First-principles data

At the RPBE level, a single Ge adatom on Ni(111) shows a distance to the nearest Ni atom (at the easiest hop's saddle) of 2.29 Å, a height above the clean surface's outermost atom (at the easiest hop's saddle) of 1.85 Å, a Bader charge (at the easiest hop's saddle) of 0.26 e and a magnitude of its Hirshfeld spin moment (at the easiest hop's saddle) of 0.11 μB.